Computed values

When K2Bi3Pb [R-3m] is calculated with DFT-LDA (remark: doubtful: it includes the strain energy of another functional's geometry), the ΔE_mix vs. Fd-3m KBi2 and Fd-3m KPb2 is 3.784 meV atom⁻¹.